Within r²SCAN+SOC, the La-Pt-Ag compound LaPt₄Ag (P6̄m2, #187) is found to have a volume of 19.0 Å3/atom.

Within r²SCAN, BaBO3 (P1) is found to have a volume of 15.7 Å3/atom.

Sc2CH2 (P-3m1) (-0.5% biaxial strain in the (0001) plane) was studied in HSE, where its volume equals 10.7 Å3/atom.

Within r²SCAN, LaLuCN₂O₂ (P3m1, #156) is found to have a volume of 14.9 Å3/atom.